Formula; Symmetry; lab value; Method; Formation energy per atom [eV per atom]
BAlAsSb; R3m; -; WC; 0.35
AuSbSe₂; No. 99; -; PBE+D3(BJ); 0.02
water; No. 102; H2O (ice, P63/mmc): formation enthalpy = -292.72 kJ/mol, or -1.0113 eV/atom (298 K); PBE+D3(BJ); -1.03
Ga6NAs5; P3m1; -; DFT (PBEsol); -0.18